First-principles data

| compound | system | functional | remark | vertical IP [eV] | AIE [eV] | vertical electron affinity [eV] | electron affinity E(optimized neutral) − E(optimized anion) [eV] | vertical detachment energy (VDE) of the anion [eV] |
|---|---|---|---|---|---|---|---|---|
| gaseous HfF2(OH) | name: difluoro(hydroxo)hafnium | r²SCAN-D4//ωB97X-D3(BJ) | not checked against measurements | 7.87 | 7.46 | 0.70 | 0.77 | 1.07 |